Relaxed structures from a DFT study of interstitial Si in BiSbTe3 (P2/m)

They can include metastable forms and reference structures, such as a clean host or a free molecule. Learned potentials proposed many of the starting structures, and made any amorphous part.

A periodic cell (Bi10Sb10SiTe30, charge +3, net moment 1 μB), relaxed in DD-RSH-CAM:
51
Lattice="-7.5259 8.6777 0.0044 5.0161 4.3389 10.3884 2.5098 8.6777 -10.3928" pbc="T T T"
Sb 1.064 10.802 -8.54
Bi -2.538 13.111 -8.221
Te 0.055 8.702 -6.711
Te 0.127 12.983 -6.723
Te -3.843 15.256 -6.603
Te -1.185 6.508 -3.825
Te -1.194 10.839 -3.785
Te -1.261 15.177 -3.791
Te 2.393 8.682 -3.693
Te -5.112 13.011 -3.737
Te 2.376 13.055 -3.679
Te -1.187 19.545 -3.386
Sb 1.234 6.455 -2.095
Bi -2.407 8.682 -2.054
Bi -2.517 12.958 -2.067
Sb 1.142 15.173 -2.1
Sb -6.271 10.807 -2.04
Sb 1.236 10.843 -1.977
Bi -2.647 17.205 -1.957
Bi 4.894 13.181 -1.917
Te -0.015 4.316 -0.012
Te -3.71 6.473 0.012
Te 0.026 8.663 -0.001
Te -3.763 10.817 -0.047
Te 3.758 10.863 -0.005
Te -0.005 13.036 -0.015
Te -3.753 15.167 0.011
Te 3.727 15.262 0.021
Te -0.022 17.362 0.072
Sb -1.161 10.813 1.802
Bi 2.503 4.338 1.923
Bi -5.071 8.603 1.893
Sb -1.123 15.42 1.905
Sb -1.084 6.328 1.955
Bi 2.537 8.71 2.042
Sb 6.247 10.919 2.004
Bi 2.441 13.017 2.057
Te 1.318 2.162 3.746
Te 1.253 6.467 3.72
Te -2.471 8.712 3.651
Te 5.146 8.726 3.679
Te 1.171 10.84 3.718
Te -2.478 12.886 3.684
Te 1.198 15.214 3.792
Si -3.711 10.803 4.496
Te 3.807 6.479 6.606
Te -0.075 8.709 6.676
Te -0.044 13.005 6.684
Bi 2.56 8.659 8.245
Sb -0.972 10.874 8.446
Te 4.986 4.356 10.366

A periodic cell (Bi10Sb10SiTe30, charge +2), relaxed in DD-RSH-CAM:
51
Lattice="-7.5259 8.6777 0.0044 5.0161 4.3389 10.3884 2.5098 8.6777 -10.3928" pbc="T T T"
Sb 1.212 10.818 -8.451
Bi -2.447 13.064 -8.28
Te 0.091 8.679 -6.73
Te 3.72 10.714 -6.745
Te 0.148 12.975 -6.701
Te -3.83 15.262 -6.689
Si -2.467 17.349 -5.209
Te -1.171 6.496 -3.791
Te -1.213 10.884 -3.766
Te -5.129 13.022 -3.693
Te 2.367 13.053 -3.706
Te -1.203 15.31 -3.656
Te 2.557 8.722 -3.603
Bi -2.455 8.658 -2.079
Sb -6.301 10.798 -2.051
Bi -2.551 13.021 -2.059
Bi 4.955 12.972 -2.117
Sb 1.245 6.475 -1.98
Sb 1.194 10.872 -1.987
Sb 1.31 15.217 -1.956
Bi -2.49 17.403 -1.718
Te -3.712 6.441 -0.078
Te -3.755 10.875 -0.058
Te 7.443 13.019 -0.072
Te 0.023 4.371 -0.031
Te 3.76 6.483 0.043
Te 0.001 8.677 -0.005
Te -0.024 12.983 0.031
Te 3.764 15.185 -0.008
Te 3.719 10.906 0.064
Te 0.09 17.35 0.051
Bi -5.032 8.624 1.705
Sb 6.208 10.879 1.948
Sb -1.19 6.461 1.963
Sb -1.235 10.902 1.964
Sb -1.221 15.237 2.035
Bi 2.548 4.329 2.053
Bi 2.458 8.694 2.07
Bi 2.446 13.063 2.11
Te -2.564 8.63 3.589
Te 5.107 8.702 3.68
Te -2.389 13.018 3.683
Te 1.214 6.468 3.752
Te 1.175 10.86 3.779
Te 1.224 15.264 3.804
Te 3.793 6.432 6.575
Te -0.081 8.668 6.718
Te -3.681 10.769 6.681
Te -0.088 12.996 6.696
Bi 2.581 8.632 8.269
Sb -1.188 10.811 8.426

A periodic cell (Bi10Sb10SiTe30, charge +1, net moment 1 μB), relaxed in DD-RSH-CAM:
51
Lattice="-7.5259 8.6777 0.0044 5.0161 4.3389 10.3884 2.5098 8.6777 -10.3928" pbc="T T T"
Sb 1.261 10.78 -8.618
Bi -2.558 13.005 -8.283
Te 0.114 8.771 -6.697
Te 3.646 10.83 -6.684
Te 0.095 12.896 -6.73
Te -3.779 15.19 -6.561
Si 1.24 10.831 -5.137
Te -1.226 6.502 -3.697
Te -1.234 15.175 -3.709
Te -1.138 10.862 -3.589
Te 2.403 12.91 -3.583
Te -5.099 13.039 -3.621
Te 2.417 8.794 -3.54
Sb 1.19 6.45 -1.965
Sb -6.275 10.819 -1.957
Bi 5.053 12.982 -2.001
Sb 1.171 15.241 -1.953
Bi -2.443 17.362 -1.975
Bi -2.508 8.632 -1.927
Bi -2.525 13.047 -1.927
Sb 1.254 10.912 -1.66
Te 0.004 4.366 0.007
Te -3.757 6.486 0.042
Te 3.724 15.182 0.014
Te 0.024 21.648 -0.002
Te 3.764 6.525 0.078
Te -0.004 8.65 0.117
Te -3.76 10.849 0.062
Te 3.805 10.849 0.102
Te -0.016 13.062 0.121
Te 0.007 17.348 0.059
Bi 2.511 4.383 2.055
Sb -1.189 6.561 2.08
Bi -4.998 8.65 2.057
Bi 2.516 8.715 2.125
Sb 6.366 10.777 2.053
Sb -1.252 10.876 2.079
Bi 2.473 13.054 2.118
Sb -1.26 15.187 2.079
Te -2.422 8.653 3.741
Te 5.142 8.713 3.742
Te 1.229 6.515 3.818
Te 1.216 10.875 3.832
Te -2.439 13.01 3.758
Te 1.19 15.196 3.828
Te 3.8 6.483 6.681
Te -3.695 10.835 6.685
Te -0.113 8.64 6.763
Te -0.063 13.024 6.757
Bi 2.504 8.639 8.39
Sb -1.246 10.841 8.425

A periodic cell (Bi10Sb10SiTe30), relaxed in DD-RSH-CAM with forces of up to 0.12 eV/Å left:
51
Lattice="-7.5259 8.6777 0.0044 5.0161 4.3389 10.3884 2.5098 8.6777 -10.3928" pbc="T T T"
Bi -2.424 12.973 -8.411
Sb 1.174 10.601 -7.981
Te -0.152 8.498 -6.634
Te 0.126 12.969 -6.647
Te -3.817 14.977 -6.643
Si 3.151 9.84 -6.397
Te 2.545 8.915 -4.039
Te -1.26 6.479 -3.764
Te -1.225 10.868 -3.775
Te -1.203 15.147 -3.779
Te -5.161 12.975 -3.718
Te 2.338 13.178 -3.593
Bi -2.423 17.387 -2.225
Sb -6.306 10.763 -2.071
Sb 1.142 6.307 -1.972
Bi -2.497 8.682 -2.032
Sb 1.188 10.97 -2.049
Bi -2.566 13 -2.032
Bi 5.079 13.028 -2.012
Sb 1.242 15.249 -1.92
Te 0.054 4.427 -0.091
Te 3.807 10.889 -0.101
Te -0.052 12.932 -0.097
Te 3.745 15.149 -0.058
Te -3.725 15.291 -0.108
Te -3.641 6.484 0.025
Te -0.009 8.665 0.001
Te -3.805 10.82 0.012
Te -0.004 17.458 0
Bi 2.625 4.495 1.887
Sb -1.299 10.803 1.913
Sb 6.266 10.772 1.889
Bi 2.419 12.969 1.949
Sb -1.23 6.555 1.95
Bi 2.489 8.773 1.979
Sb -1.213 15.235 2.002
Bi -5.152 8.553 2.242
Te 5.112 8.637 3.641
Te -2.332 13.07 3.566
Te 1.323 6.645 3.666
Te -2.45 8.665 3.685
Te 1.173 10.866 3.712
Te 1.244 15.173 3.688
Te 1.759 3.308 4.494
Te 3.806 6.51 6.577
Te -0.108 8.648 6.708
Te -3.459 10.912 6.699
Te -0.05 13.02 6.698
Bi 2.45 8.638 8.301
Sb -1.211 10.854 8.542
Te -2.485 12.995 10.366

A periodic cell (Bi10Sb10SiTe30, charge +3, net moment 1 μB), relaxed in HSE06:
51
Lattice="-7.5259 8.6777 0.0044 5.0161 4.3389 10.3884 2.5098 8.6777 -10.3928" pbc="T T T"
Bi -2.563 12.947 -8.512
Sb 1.423 10.66 -8.425
Te 0.121 8.643 -6.751
Te 0.023 13.065 -6.75
Te 3.753 10.808 -6.705
Te -3.681 15.182 -6.654
Si -1.207 15.147 -5.897
Te -1.184 6.503 -3.752
Te -1.248 10.836 -3.759
Te 2.381 8.711 -3.655
Te -5.13 13.015 -3.666
Te 2.443 13.041 -3.691
Te -1.187 15.2 -3.396
Sb -6.288 10.79 -2.087
Sb 1.14 10.823 -2.104
Bi 5.082 12.999 -2.138
Sb 1.235 6.5 -1.96
Bi -2.517 8.613 -2.05
Sb 1.552 15.216 -1.953
Bi -2.654 12.867 -1.949
Bi -2.622 17.516 -1.913
Te 0.025 4.332 0.001
Te -3.759 6.475 -0.049
Te 3.755 6.525 -0.005
Te -0.005 8.692 -0.014
Te -3.751 10.829 0.007
Te 3.744 10.914 0.032
Te 3.803 15.159 0
Te -0.028 17.373 -0.024
Te -0.012 21.666 -0.017
Te -0.029 13.018 0.081
Sb -1.166 6.467 1.792
Sb 6.066 10.798 1.825
Bi -5.026 8.672 1.915
Sb -1.112 11.111 1.898
Bi 2.533 4.372 2.025
Sb -1.285 15.269 2.006
Bi 2.426 8.671 2.051
Bi 2.478 13.116 2.158
Te 1.164 6.494 3.683
Te -2.494 8.537 3.679
Te 5.06 8.709 3.651
Te -2.388 13.075 3.653
Te 1.199 10.878 3.76
Te 1.167 15.259 3.751
Te 3.839 6.508 6.596
Te -3.703 10.817 6.64
Te -0.041 8.657 6.713
Te -0.088 13.015 6.686
Bi 2.616 8.687 8.344
Sb -1.261 10.814 8.372

A periodic cell (Bi10Sb10SiTe30, charge +3, atomic moments summing to 0.6 μB), relaxed in r2SCAN+rVV10:
51
Lattice="-7.5259 8.6777 0.0044 5.0161 4.3389 10.3884 2.5098 8.6777 -10.3928" pbc="T T T"
Bi -2.557 12.948 -8.497
Sb 1.422 10.672 -8.431
Te 0.119 8.644 -6.72
Te 3.77 10.81 -6.672
Te 0.035 13.04 -6.737
Te -3.705 15.177 -6.636
Si -1.2 15.147 -5.902
Te -1.197 6.504 -3.789
Te -1.267 10.84 -3.795
Te 2.384 8.713 -3.683
Te -5.126 13.024 -3.691
Te 2.443 13.046 -3.722
Te -1.19 15.209 -3.395
Bi -2.517 8.62 -2.068
Sb -6.294 10.794 -2.092
Sb 1.145 10.839 -2.102
Bi 5.07 12.995 -2.15
Sb 1.24 6.505 -1.981
Bi -2.644 12.868 -1.957
Sb 1.534 15.208 -1.945
Bi -2.63 17.524 -1.913
Te 0.027 4.321 0.002
Te -3.765 6.483 -0.047
Te 3.758 6.523 -0.001
Te -0.004 8.696 -0.016
Te -3.762 10.823 0.018
Te 3.716 10.929 0.021
Te 3.822 15.151 0.014
Te -0.024 17.37 -0.021
Te -0.01 21.667 -0.019
Te -0.016 13.025 0.061
Sb -1.169 6.474 1.808
Bi -5.029 8.672 1.93
Sb 6.087 10.803 1.854
Sb -1.122 11.076 1.903
Bi 2.537 4.368 2.049
Sb -1.277 15.251 2.01
Bi 2.441 8.678 2.059
Bi 2.475 13.109 2.171
Te 1.179 6.497 3.715
Te -2.48 8.565 3.685
Te 5.067 8.703 3.677
Te -2.391 13.052 3.685
Te 1.198 10.869 3.793
Te 1.182 15.26 3.786
Te 3.822 6.507 6.563
Te -3.722 10.82 6.603
Te -0.088 13.012 6.648
Te -0.04 8.661 6.686
Bi 2.605 8.686 8.335
Sb -1.253 10.81 8.346
